{"formula": "bare CoSi2(111), ending in a Si-Co-Si trilayer", "case": "surface Co atom (bonded to 7 Si, and to Zr of the adsorbate; 0.6 Å below the adsorbate-free surface's top heavy atom; one of 3 alike) beside reacted ZrCl4 (split into Cl3Zr (on Co and Si) and Cl (on Co and Si)), coverage 0.91 per nm²", "xc": "RPBE ΔSCF on r²SCAN+rVV10 geometries", "remark": "its lab check passed, but had no case like this; other products may be lower", "XPS chemical shift of Co 2p3/2 from the substrate component [eV]": -0.14}
{"formula": "bare Co(0001) slab", "case": "surface Co atom (bonded to 9 Co, and to 2 O of the adsorbate; 0.2 Å above the adsorbate-free surface's top heavy atom) beside reacted H2O2 (split into 2 × OH (on Co)), adsorbed at an areal density of 1.19/nm²", "xc": "r²SCAN ΔSCF on r²SCAN+rVV10 geometries", "remark": "other products may be lower; about the mean of a spin-split line", "XPS chemical shift of Co 2p3/2 from the substrate component [eV]": -0.07, "initial-state term of ΔE_B(Co 2p3/2) relative to the substrate line [eV]": -0.22, "final-state component of the Co 2p3/2 CLS (referenced to the substrate line) [eV]": 0.15}